First-principles data

[DSH] SnGe2Si9 (space group Cm), Pb substituting for Sn, 1 in 4: theoretical largest energy gap near the Fermi level = 0.833 eV, theoretical HOMO-LUMO gap = 0.833 eV
[hybrid DFT (HSE06)] HfZn8(110) surface (space group No. 139), 11.7 Å film: average DOS within approximately ±0.2 eV of the Fermi level = 0.324 states/eV per atom